Calculated properties

Within r2SCAN, Zr3Ru2Au in P4/mmm is found to have a volume-normalized absorption cross section of a small nanosphere in water (400–700 nm) of 14 μm²/μm³ and a volume-normalized absorption cross section of a small nanosphere in water (700–1350 nm) of 4.8 μm²/μm³. Within r2SCAN+rVV10, SrLaAgSe3 in P21/m is found to have an effective electron mass in the b direction of 0.34 m0, an effective electron mass in the a direction of 0.39 m0 and an electron effective mass perpendicular to the ab plane of 16 m0. Sc3Ir2Pd in P4/mmm was studied in r2SCAN, where its mean atoms-in-molecules (AIM) charge on Sc equals 1.62 e, its mean atoms-in-molecules (AIM) charge on Ir equals -1.75 e and its mean atoms-in-molecules (AIM) charge on Pd equals -1.36 e. Within r2SCAN, paraelectric hexagonal YGaO3 is found to have a shear modulus of 77.5 GPa, an E of 203 GPa, a Poisson's ratio ν of 0.31, a calculated density of 5.55 g/cm^3, a K of 179 GPa and an elastic anisotropy (universal index) of 0.58. Within r2SCAN, the 121Sb Mössbauer parameters of Y12Co6Sb in #204 is found to have a Sb isomer shift δ (vs. InSb) of 1.56 mm/s and an antimony nuclear quadrupole coupling e²Qq of 0.00 mm/s. In2BiTe in Cmcm was studied in r2SCAN+rVV10, where its real part of the dielectric constant at a wavelength of 633 nm equals 3.6 and its imaginary part of the dielectric function at 633 nm equals 27. RbBaF6 in #200 was studied in r2SCAN shifted to the HSE06 gap, where its static refractive index n(0) equals 1.57, its high-frequency dielectric constant ε∞ equals 2.48, its index of refraction at 589 nm equals 1.61, its V-number equals 23, its direct absorption edge (α = 1 μm⁻¹) equals 4.45 eV and its theoretical absorption onset relative to the band gap equals 0.04 eV. Within r2SCAN, TiRh4Zn2In in P4/mmm is found to have a bulk modulus B of 196 GPa.